At the PBEsol on HSE06 geometries level, the chlorine-vacancy pair (ClO–VO) in monoclinic zirconium(IV) oxide (charge +2, spin 1/2, on the O site with 3 Zr at a mean 2.09 Å and the O site with 3 Zr at a mean 2.09 Å, about C1 symmetry, nucleus: Cl with 4 Zr at 2.43 to 3.01 Å and 4 O at 2.70 to 2.77 Å, part of the defect, 3.88 Å from the atom with the most spin) shows a quadrupole coupling eQVzz/h of ³⁵Cl of 13.6 MHz and a net spin on the atom (in its Voronoi cell) of 0.073 electrons.
At the hybrid DFT (HSE06) level, the chlorine-nitrogen pair (ClC–NC) in 4H-carborundum (4H polytype, charge -1, spin 1/2, on the hexagonal site of C and the hexagonal site of C, about C1 symmetry, nucleus: Cl with 2 Si at 2.14 to 2.43 Å, part of the defect, 2.43 Å from the atom with the most spin) shows a quadrupole coupling eQVzz/h of ³⁵Cl of -23.2 MHz, a field-gradient asymmetry η of 0.57, a net spin on the atom (in its Voronoi cell) of 0.020 electrons, a net s spin on the atom (in its PAW sphere) of 0.004 electrons, a net p spin on the atom (in its PAW sphere) of 0.012 electrons and a net d spin on the atom (in its PAW sphere) of 0.001 electrons.